- (2×2) phase of fcc-site O on Ir(111) at 1/4 ML coverage, surface O atom (bonded to 3 Ir, and to Si of the adsorbate; 0.3 Å above the adsorbate-free surface's top heavy atom) beside intact adsorbed SiBr4, coverage 0.98 × 10¹⁴ cm⁻²: r2SCAN+rVV10 (remark: at best metastable, as a reacted form is lower) minimum O–Ir bond length 2.24 Å, maximum O–Ir bond length 2.26 Å, substrate–adsorbate bond distance d(O–Si) 1.71 Å